Cl-covered Si(001)-2×1, strained by +3.0% in its plane, reaction GeH4(g) + Cl* → H* + GeH3Cl(g) (exchange with a surface group; the two bonds swap partners) at a surface Si atom, 2.51 nm² cell; ωB97M-V//r2SCAN+rVV10 with a CCSD(T) cluster correction (remark: not checked against measurements); adsorption energy before reaction (negative if bound): -0.14 eV; reaction energy (from the separated reactants to the separated products): 0.26 eV; reaction energy (from the separated reactants to the adsorbed products, before desorption): -0.05 eV; desorption energy of the gaseous product: 0.30 eV